First-principles data

formula, space group, case, method, net moment [μB per atom]
Ca2LaRuO6, P-1, on the lattice of Ba2LaRuO6, MS-B86bl, 0.30